DFT results

an O2_i molecule in a-In-Ga-Zn-O at an In:Ga:Zn atomic ratio of 3:1:2 (relative to O2 in the gas phase, for EF at the conduction band minimum) was studied in HISS (remark: a learned potential made the glass; not checked against measurements, and a related check on crystals missed; without dispersion), where its standard deviation of the formation energy across sites adjacent to voids in charge state 0 equals 0.71 eV, its standard deviation of the formation energy across sites adjacent to voids in charge state -1 equals 0.30 eV and its standard deviation of the formation energy across sites adjacent to voids in charge state -2 equals 0.41 eV. Within HSE06 hybrid DFT, a zinc-vacancy complex in Si-I (charge -2, spin 1, about C3v symmetry, nucleus: Si with 4 Si at 2.35 to 2.37 Å, 2.37 Å from the atom with the most spin, mean of 6 alike) (remark: rough, as it's sensitive to the k-mesh; the isotropic part lacks core polarization) is found to have a ²⁹Si Fermi contact term of -8.16 MHz and a silicon-29 dipolar hyperfine coupling constant (A∥ − A_iso)/2 of -2.10 MHz. Within HSE06 hybrid DFT, carbon on the oxygen site neighboring hydrogen in an interstitial position in monoclinic O2Zr (charge 0, spin 1/2, on the O site with 3 Zr at a mean 2.09 Å, about C1 symmetry, nucleus: H with 1 C at 1.10 Å and 1 Zr at 2.25 Å, part of the defect, 1.1 Å from the atom with the most spin) (remark: this charge is never the stable one) is found to have a ¹H Fermi contact coupling of -36.6 MHz, a ¹H dipolar hyperfine coupling T (A∥ = a_iso + 2T) of -15.9 MHz, an integrated spin magnetization in the atom's Voronoi volume of 0.064 electrons, a s-orbital spin population in the atom's PAW sphere of -0.009 electrons and a Np↑ − Np↓ in the atom's PAW sphere of 0.006 electrons. Within harmonic transition-state theory on RPBE//rev-vdW-DF2, CH3NCHC(CH2)OH(ads) → CH3NCHC(CH2)O(ads) + H(ads) on Ni-terminated δ-Ni2Si(100) (axes b < a < c) is found to have a lg(k_fwd/s⁻¹) at 200 °C of 3.4, a lg(k_fwd/s⁻¹) at 300 °C of 5.0, a lg(k_fwd/s⁻¹) at 400 °C of 6.1, a log10 of the site-normalized backward rate constant in s⁻¹ at unit coverages, 300 °C of 5.0 and a common logarithm of the reaction probability per molecule striking the surface from the gas at 300 °C of -6.9. Within RPBE + Boltzmann transport, Li5Ni3N3 (space group P-62m) (remark: the same calculation in r2SCAN missed its lab check) is found to have a phonon-limited electrical resistivity along a at 295 K of 58.5 μΩ-cm, a c-axis phonon-limited resistivity at 295 K of 1.04 μΩ-cm and a ρph,avg at 295 K (average over directions) of 3.00 μΩ-cm. Within r2SCAN+rVV10, the etch step *ReCl2 + *Cl → ReCl3(g) (the Re is an adatom, and takes Cl from the terrace) on Re(0001) with 5.7 Cl per nm² on its terrace (1.05 nm² cell) is found to have a transition-state Bader charge of the reacting Cl atom of -0.57 e. Within transition-state theory on rev-vdW-DF2//r2SCAN+rVV10, the etch step CF4(g) → CF2 (on 1 O) + 2 F (each on 1 Ti) (CF4 breaking its C-F bond) on bare tetragonal SrTiO3(001), TiO2-ended (1.21 nm² cell) (remark: not checked against measurements) is found to have a log10 of the rate of passing over the activation barrier in s⁻¹ per available site, gas reactant at 1 Torr, 25 °C of -28.0, a log10 of the rate of passing over the activation barrier in s⁻¹ per available site, gas reactant at 1 Torr, 250 °C of -15.3, a log10 of the rate of passing over the activation barrier in s⁻¹ per available site, gas reactant at 1 Torr, 600 °C of -8.2, a base-10 logarithm of the forward rate constant in s⁻¹ at 25 °C, with the adsorbed state as the initial state of -20.6 and a base-10 logarithm of the forward rate constant in s⁻¹ at 250 °C, with the adsorbed state as the initial state of -6.8. Within ωB97X-D3(BJ), gaseous NbH2⁺ (quintet, rearranged, cation of: niobium dihydride) is found to have a zero-point energy correction of 0.359 eV.